InGaZnO₄ in a low-density amorphous state at 5.24 g/cm³, O atom (of a hydroxyl; neighbours Zn at 2.20 Å (which has 4 O), In at 2.21 Å (5 O), In at 2.26 Å (5 O); H at 0.975 Å; 0.97 Å from the defect) at interstitial H (charge +1; as a hydroxyl; nearest metals Zn at 2.6 Å, In at 2.6 Å, In at 2.7 Å, Zn at 2.9 Å and Zn at 3.1 Å) by r2SCAN with a full core hole (remark: such values missed their lab check; a learned potential made the glass) -> O K-edge XANES onset shift (same atom, with defect minus without) 2.17 eV, ΔE_centroid (O K-edge XAS, relative to the same atom without the defect) 0.75 eV